Calculated properties

DFT-r2SCAN gives the (11-20) surface of YNi4Ga2Al (space group R-3m) (4.0 Å film) a work function of 4.3 eV.
DFT-r2SCAN gives a sheet of orthorhombic CoNbTe₂ (space group Cmce, No. 64) (layer count 1) a work function of 4.5 eV.
DFT-HSE06 gives orthorhombic Bi₅Ba (100) (space group Immm, No. 71) (5.1 Å thick film) a work function of 3.7 eV.
v2-sregTM predicts that tetragonal Ir₅W₄Ta (110) (space group P4/mmm, No. 123) (7.8 Å thick film) has a work function of 4.8 eV.
vdW-DF3-opt1 gives a sheet of rhombohedral TcAg₂I₆ (space group R3̄, No. 148) (layer count 1) a work function of 5.5 eV.
MS-PBEl gives the (100) surface of Ca2Pd3 (space group P4/mbm) (10.5 Å film) a work function of 2.9 eV.
HISS predicts that hexagonal NbZr₃C₂N₂ (112̄0) (space group P6̄m2, No. 187) (4.8 Å thick film) has a work function of 3.5 eV.
DFT-r2SCAN predicts that the (0001) surface of Pt2Cu (space group P63/mmc) (6.6 Å film) has a work function of 5.9 eV.